{"formula": "ZrTiAl2", "sg": "P4/mmm", "xc": "r2SCAN meta-GGA", "remark": "the magnetic order is undecided", "largest local moment [μ_B]": 0.12, "magnetic polarization J [T]": 0.03, "absolute DOS spin polarization at EF [%]": 13, "ferromagnetic stabilization energy relative to the lowest competing magnetic order [meV per magnetic atom]": 0.0}
{"formula": "Fe3V2O10", "sg": "P-1, triclinic", "xc": "r²SCAN+U", "largest local moment [μ_B]": 3.94, "magnetic polarization J [T]": 0.00, "ferromagnetic stabilization energy relative to the lowest competing magnetic order [meV per magnetic atom]": -52}
{"formula": "RbMn4AsS3", "sg": "I4mm", "xc": "r²SCAN+rVV10", "largest local moment [μ_B]": 3.94, "magnetic polarization J [T]": 0.00, "ferromagnetic stabilization energy relative to the lowest competing magnetic order [meV per magnetic atom]": -385}
{"formula": "SrSmFeO4", "sg": "Aem2, orthorhombic", "xc": "r²SCAN+U", "remark": "4f moments left out", "largest local moment [μ_B]": 3.87, "magnetic polarization J [T]": 0.00, "ferromagnetic stabilization energy relative to the lowest competing magnetic order [meV per magnetic atom]": -220}
{"formula": "LiTlMnF6", "sg": "P312, trigonal", "xc": "r²SCAN+U", "largest local moment [μ_B]": 4.21, "magnetic polarization J [T]": 0.00, "ferromagnetic stabilization energy relative to the lowest competing magnetic order [meV per magnetic atom]": -5}
{"formula": "NiCoO3", "sg": "R-3, rhombohedral", "xc": "r²SCAN+rVV10", "largest local moment [μ_B]": 1.15, "magnetic polarization J [T]": 0.27, "absolute DOS spin polarization at EF [%]": 100}
{"formula": "Mn3(BO3)2", "sg": "Cc, monoclinic", "xc": "r²SCAN+U", "largest local moment [μ_B]": 4.14, "magnetic polarization J [T]": 0.00, "ferromagnetic stabilization energy relative to the lowest competing magnetic order [meV per magnetic atom]": -41}
{"formula": "AlCrSe3", "sg": "P-3m1, trigonal", "xc": "r²SCAN+rVV10", "remark": "the magnetic order is undecided", "largest local moment [μ_B]": 2.96, "magnetic polarization J [T]": 0.31, "ferromagnetic stabilization energy relative to the lowest competing magnetic order [meV per magnetic atom]": 0.0}
{"formula": "Rb2TiVF6", "sg": "C2/m, monoclinic", "xc": "HSE06 hybrid DFT", "largest local moment [μ_B]": 2.20, "magnetic polarization J [T]": 0.07}
{"formula": "CuVO3", "sg": "Cmcm, orthorhombic", "xc": "r²SCAN+U", "largest local moment [μ_B]": 0.74, "magnetic polarization J [T]": 0.00, "ferromagnetic stabilization energy relative to the lowest competing magnetic order [meV per magnetic atom]": -2}
{"formula": "Eu3Y3O2N4", "sg": "P4/mmm, tetragonal", "xc": "r2SCAN meta-GGA", "remark": "the magnetic order is undecided", "largest local moment [μ_B]": 6.47, "magnetic polarization J [T]": 0.00, "absolute DOS spin polarization at EF [%]": 0.0, "ferromagnetic stabilization energy relative to the lowest competing magnetic order [meV per magnetic atom]": -2}
{"formula": "Ti2Co2Sn", "sg": "P4/mbm, tetragonal", "xc": "r2SCAN meta-GGA", "remark": "the magnetic order is undecided", "largest local moment [μ_B]": 1.34, "magnetic polarization J [T]": 0.06, "absolute DOS spin polarization at EF [%]": 19, "ferromagnetic stabilization energy relative to the lowest competing magnetic order [meV per magnetic atom]": -46}
{"formula": "RuReCl6", "sg": "P-31m, trigonal", "xc": "r²SCAN+rVV10", "largest local moment [μ_B]": 1.58, "magnetic polarization J [T]": 0.00, "ferromagnetic stabilization energy relative to the lowest competing magnetic order [meV per magnetic atom]": -112}
{"formula": "ReF4", "sg": "P2/c", "xc": "r2SCAN meta-GGA", "largest local moment [μ_B]": 1.28, "magnetic polarization J [T]": 0.00, "ferromagnetic stabilization energy relative to the lowest competing magnetic order [meV per magnetic atom]": -6}
{"formula": "Gd2Pd4PtHg", "sg": "P4/mmm", "xc": "r2SCAN meta-GGA", "largest local moment [μ_B]": 7.03, "magnetic polarization J [T]": 0.00, "absolute DOS spin polarization at EF [%]": 25, "ferromagnetic stabilization energy relative to the lowest competing magnetic order [meV per magnetic atom]": -5}
{"formula": "VMoBr6", "sg": "P4_2/m, tetragonal", "xc": "r2SCAN meta-GGA", "remark": "the magnetic order is undecided", "largest local moment [μ_B]": 2.10, "magnetic polarization J [T]": 0.05, "ferromagnetic stabilization energy relative to the lowest competing magnetic order [meV per magnetic atom]": -30}